DFT results

Within PBEsol+DMFT, the YFeF₆(100) surface in C2/m (thickness t = 13.1 Å) is found to have a computed band gap of 5.4 eV.